| Formula | Symmetry | Case | Method | Remark | Result |
|---|---|---|---|---|---|
| HfNbMo<sub>3</sub> | No. 160 | on the lattice of TaNbMo3 | DFT-PBEsol | - | out-of-plane (c-axis) ρλ product 10.04 10⁻¹⁶ Ω m² |
| Hf3S3Se2Te | P3m1 | - | r2SCAN+rVV10 | without LO-TO splitting | top zone-centre optical mode 317 cm^-1 |
| Ba<sub>2</sub>RuInO<sub>6</sub> | No. 225 | +1.5% biaxial strain in the (111) plane | r2SCAN+D3(BJ)-ATM | not the ground state | largest atomic spin magnetic moment 1.766 μB; strain energy E<sub>s</sub> 5.587 meV/atom; average of the two in-plane principal stresses (tension taken as positive) 4.254 GPa |
| BaGaAlSe<sub>4</sub> | No. 125 | - | PET-MAD-S 1.6 (machine-learned potential) | - | elastic modulus C<sub>44</sub> 17.06 GPa; highest Γ-point phonon frequency of the simulation cell 403.0 cm^-1; VRH Poisson's ratio 0.254; polycrystalline longitudinal elastic wave velocity v<sub>l</sub> 3.435 km/s; polycrystalline transverse sound velocity 1.972 km/s; Θ<sub>D</sub> (elastic) 211.6 K |
| BaFeSeO6 | P312 | on the lattice of BaFeTeO6 | hybrid DFT (HSE06) | doubtful | net magnetic moment μ 0.2 Bohr magnetons per atom |
| ordered SrAuP<sub>0.5</sub>Sb<sub>0.5</sub> | No. 38 | - | hybrid DFT (HSE06) | - | volume 26 Å^3/atom |
| AgLaCoAl<sub>2</sub> | No. 123 | - | SevenNet-l3i5 (machine-learned potential) | - | bulk elastic modulus 81 GPa |
| ordered Cs<sub>0.5</sub>Na<sub>0.5</sub>MgSb<sub>0.25</sub>As<sub>0.75</sub> | No. 107 | -2.4% biaxial strain in the (001) plane | DFT (r2SCAN) | - | static k value 11 |
| Cs<sub>2</sub>Mg<sub>2</sub>SnTe<sub>4</sub> | No. 12 | - | hybrid DFT (HSE06) | - | theoretical smallest direct gap 1.981 eV; m<sub>h</sub>* (harmonic average over directions) 0.757 m0; arithmetic mean of the Voigt and Reuss shear moduli 11.51 GPa; Hill-averaged Young's modulus 28.84 GPa; VRH Poisson's ratio 0.252; polycrystalline longitudinal elastic wave velocity v<sub>l</sub> 2.776 km/s |
| PdCu<sub>2</sub>Al<sub>3</sub> | No. 123 | - | hybrid DFT (HSE06) | - | DOS within ~0.2 eV of E<sub>F</sub> 0.179 states/eV per atom |
| BeTe | F-43m | - | CAM-B3LYP | - | volume 22 Å^3/atom |
| CaZnAsH | No. 166 | - | PET-MAD-S 1.6 (machine-learned potential) | - | elastic modulus C<sub>44</sub> 40.33 GPa; VRH Poisson's ratio 0.180; polycrystalline longitudinal elastic wave velocity v<sub>l</sub> 5.127 km/s; polycrystalline transverse sound velocity 3.201 km/s; Θ<sub>D</sub> (elastic) 402.4 K |
| ScNaTe<sub>2</sub> | No. 164 | - | DFT (r2SCAN) | - | m<sub>h</sub>* (harmonic average over directions) 0.297 m0 |
| Ga<sub>5</sub>AlSb<sub>6</sub> | No. 157 | - | DFT (r2SCAN) | - | volume 29 Å^3/atom |
| MoRu<sub>3</sub> | No. 194 | on the lattice of MoCo3 | optB86b-vdW | - | DOS within ~0.2 eV of E<sub>F</sub> 0.756 states/eV per atom |
| Mg<sub>3</sub>HfZr<sub>2</sub>Ni<sub>6</sub> | No. 71 | - | PET-OMat-S (machine-learned potential) | - | volume 15 Å^3/atom |
| HfTi<sub>2</sub>C<sub>2</sub> | No. 71 | - | DFT-PBEsol | - | DOS within ~0.4 eV of E<sub>F</sub> 0.504 states/eV per atom; highest Γ-point phonon frequency of the simulation cell 652.0 cm^-1 |
| Ta<sub>2</sub>Pt<sub>3</sub> | No. 139 | - | PET-OMat-S (machine-learned potential) | - | enthalpy of formation -0.6 eV atom⁻¹ |
| InYCu4 | F-43m | - | DFT-PBEsol | - | enthalpy of formation -0.3 eV atom⁻¹ |
| MgTi<sub>2</sub>B<sub>6</sub> | No. 191 | - | DFT (r2SCAN) | - | phonon-limited basal-plane resistivity at 300 K 9.666 micro-ohm cm; phonon resistivity ρ<sub>ph</sub> parallel to c at T = 300 K 13.96 micro-ohm cm; electron-phonon coupling parameter 0.262; electron mean free path at 300 K 15.31 nm |
| La<sub>2</sub>TaVO<sub>8</sub> | No. 119 | - | DFT (r2SCAN) | - | highest Γ-point phonon frequency of the simulation cell 908.6 cm^-1; ΔH<sub>mix</sub> relative to LaVO<sub>4</sub> (I41/amd) and LaTaO<sub>4</sub> (I41/amd) 2.448 meV/atom |
| SnSe<sub>2</sub>O<sub>6</sub> | No. 14 | +2.4% biaxial strain in the (100) plane, other dimensions held | hybrid DFT (HSE06) | - | theoretical band gap 4.6 eV |
| Nb3Ir | Pm-3n | +1% biaxial strain in the (001) plane, other dimensions held | DFT (r2SCAN) | without LO-TO splitting | top zone-centre optical mode 298 cm^-1 |
| Mo<sub>3</sub>Si<sub>2</sub> | No. 127 | - | DFT (LDA) | - | volume 14 Å^3/atom |
| BNbO<sub>4</sub> | No. 216 | +2% biaxial strain in the (001) plane, other dimensions held | DFT-PBEsol | - | theoretical smallest direct gap 4.483 eV |
| ordered Ga<sub>0.75</sub>Al<sub>0.25</sub>As<sub>0.25</sub>P<sub>0.75</sub> | No. 25 | - | DFT-PBEsol | - | enthalpy of formation -0.4 eV atom⁻¹ |
| TiPt<sub>2</sub>Se<sub>4</sub>Te<sub>2</sub> | No. 164 | -2% uniaxial strain along [11-20] | DFT (LDA) | - | theoretical band gap 0.0 eV |
| ordered Mg<sub>2</sub>In<sub>0.5</sub>Ga<sub>0.5</sub>SbN<sub>4</sub> | No. 6 | - | DFT-PBEsol | - | volume 13 Å^3/atom |
| YBiO<sub>2</sub>S | No. 156 | - | DFT-PBEsol | - | average electron effective mass 0.55 m0 |
| TaIrRhZn | No. 119 | +1.5% uniaxial strain along [001], other dimensions held | DFT (r2SCAN) | - | wavenumber of the lowest-lying optical phonon at the Brillouin zone centre (negative if imaginary) 125.7 cm^-1 |
| Mg2Zn2CdS5 | Cm | - | PET-OMAD-S+D3(BJ) (machine-learned potential) | - | volume 21 Å^3/atom |
| RbLiCd<sub>3</sub>O<sub>4</sub> | No. 8 | - | MACE-MPA-0 (machine-learned potential) | - | wavenumber of the lowest-lying optical phonon at the Brillouin zone centre (negative if imaginary) 54.26 cm^-1 |